In substituting for Sn (site 3 of 3) in ScMn6Sn6 (P6/mmm) (1 in 18) was studied in PET-OMat-S (machine-learned potential), where its substitution energy E_sub equals 0.47 eV.